DFT results

PbSrHf2O6 [Pmm2] by SevenNet-l3i5+D3(BJ) (machine-learned potential) => elastic Debye temperature 397.1 K
cubic CaAgZn2 [Fm-3m] by MACE-MPA-0 (machine-learned potential) => lowest optical phonon at the zone centre (negative if imaginary) 79.93 cm⁻¹
rhombohedral Li2TaPO6 [R-3] by PET-OMat-S (machine-learned potential) => shear modulus (Hill average) 126.1 GPa, Young's modulus (Hill average) 306.9 GPa, elastic constant C11 334.7 GPa, elastic constant C12 53.47 GPa, elastic constant C13 134.0 GPa, elastic constant C33 325.1 GPa
rhombohedral Ti3Nb2N5 [R-3m], P = 6 GPa by LDA => lattice constant a 2.973 Å, lattice constant c 36.99 Å, density 7.027 g/cm³, mean distance to the nearest neighbour 2.096 Å, shortest distance from N to its first shell of neighbours 2.073 Å, longest distance from N to its first shell of neighbours 2.166 Å
orthorhombic sodium plumbite [P2_12_12_1] by PBEsol => transverse speed of sound in a polycrystal 1.915 km/s, elastic Debye temperature 246.5 K
TaNb3Si3Ge [Pm], -1.2% uniaxial strain along [001] by r²SCAN => density of states within about 0.2 eV of the Fermi level 0.348 states/eV per atom, energy relative to the unstrained cell 1.239 meV/atom, uniaxial stress, positive in tension -2.180 GPa
trigonal ScBP2 [P-3m1] by PBEsol => density of states within about 0.2 eV of the Fermi level 0.270 states/eV per atom
VWN2Se2 [P4mm], on the lattice of SnWN2Se2 by PBE+D3(BJ) => density of states within about 0.2 eV of the Fermi level 0.457 states/eV per atom
MgSn3O4 [P4mm] by r2SCAN+D3(BJ) => mean electron mass 0.43 m_e
Al2AsSb [P-4m2] by PBE => hole mass (harmonic mean over directions) 0.175 m_e, shear modulus (Hill average) 34.37 GPa, Young's modulus (Hill average) 86.14 GPa, elastic constant C11 109.3 GPa, elastic constant C12 22.23 GPa
rhombohedral Sc2Se2Te [R3m] by MACE-MPA-0+D3(BJ) (machine-learned potential) => shear modulus (Hill average) 25.82 GPa, Young's modulus (Hill average) 60.14 GPa, elastic constant C11 87.00 GPa, elastic constant C12 16.86 GPa, elastic constant C13 4.88 GPa, elastic constant C33 52.99 GPa
rhombohedral VHfSiN [R3m] by PET-MAD-S 1.6 (machine-learned potential) => elastic constant C44 97.15 GPa, Poisson's ratio (Hill average) 0.296, longitudinal speed of sound in a polycrystal 5.713 km/s, transverse speed of sound in a polycrystal 3.074 km/s, elastic Debye temperature 432.6 K